DFT results

3C-SiC [F-43m], interstitial Al, with the pure elements as reservoirs
functional: r²SCAN with HSE06 band edges
remark: a lower state may be missing; an unsure finite-size correction; not checked against measurements
formation energy ΔE$_f$ with the Fermi level at the center of the bandgap: 4.38 eV
lowest-formation-energy charge state at midgap: 3 e